Sr2YCu2AlO7 (Ima2), at a temperature of 300 K by r²SCAN => κL,a 1.7 W m-1 K-1, κph ∥ b 3.1 W m-1 K-1, LTC along the c-axis 3.9 W m-1 K-1
delafossite YbAgO2, at a temperature of 600 K by r²SCAN => 50% quantile of the κL-weighted phonon frequency distribution for a 100 nm grain size 89 cm-1, 90% quantile of the κL-weighted phonon frequency distribution for a 100 nm grain size 192 cm-1